Computed values

crystal & space group & case & method & result & measured \\
\hline
wurtzite ZnS & P63mc & - & PBEsol on HSE06 bands+SOC & electron mobility (directional average, 300 K) 434.6 cm²/Vs; in-plane (basal) electron mobility at 300 K 422.3 cm²/Vs; c-axis component of the electron mobility tensor at 300 K 459.0 cm²/Vs; orientation-averaged mobility of holes at 300 K 37.03 cm²/Vs; hole mobility within the (001) plane at 300 K 41.39 cm²/Vs; hole mobility μ$_{h}$ along [001] at 300 K 28.30 cm²/Vs & ZnS (cubic, F-43m): hole mobility = 0.001 m²/(V s), or 10 cm²/(V s) (298 K); ZnS (phase not stated): electron mobility = 165 cm²/(V s) (300 K, undoped), hole mobility = 10 cm²/(V s) (single crystal, 300 K), hole mobility = 10 cm²/(V s) (300 K, high-purity); ZnS (wurtzite, P63mc): electron mobility = 165 cm²/(V s) (along c, drift mobility); ZnS (α, wurtzite, P63mc): electron mobility = 165 cm²/(V s) (in the basal plane) \\
Mg3BN3 & P4/mmm & -0.8% biaxial strain in the (001) plane & PBEsol on HSE06 bands+SOC & electron mobility (directional average, 300 K) 186.3 cm²/Vs; 300 K electron mobility averaged within the strain plane 225.6 cm²/Vs; out-of-plane electron mobility at 300 K under in-plane strain 107.8 cm²/Vs & - \\